According to r²SCAN, O_i in a-InGaZnO4 (quench rate 3 K/ps) (at a site where it rests at charge 0 as a peroxide ion, with O bonded to In at 2.19 Å, In at 2.22 Å, Zn at 2.26 Å, and O bonded to Ga at 2.10 Å, Zn at 2.11 Å) (remark: a learned potential made the glass; not checked against measurements, and a related check on crystals missed; the RPA puts such levels lower in energy; one site in one model) has a transition level below conduction band (0/-2) of 0.83 eV.